Simulation summary

GaB₂Al₃N₆ in P31m, neutral vacancy on the boron sublattice (V(B)), 36-site supercell
functional: PBE+D3(BJ)
total spin moment m_s of the cell: 3 μB
maximum local spin moment: 0.237 μB

HfNbO₄ in Pc
functional: PET-MAD-S 1.6 (machine-learned potential)
atomic volume: 11.2 Å³/atom

1T-PtSe2 in P-3m1, sheet, 2 layers
functional: DFT (LDA)
theoretical min. direct gap: 0.745 eV

Cd₇Ag in Fm3̄m
functional: PET-OMat-S (machine-learned potential)
ΔE_mix vs. Fm3̄m Cd and Fm3̄m Ag: -6.730 meV atom⁻¹
Voigt-Reuss-Hill Poisson ratio ν_VRH: 0.470